* amorphous InGaZnO4 of low density (5.24 g/cm³), O atom (bonded to 1 Ga and 3 Zn at 1.90 to 2.02 Å), defect-free, quenched sample 5: HSE06 on r2SCAN geometries (remark: such values missed their lab check; a learned potential made the glass) C_Q(¹⁷O) 2.41 MHz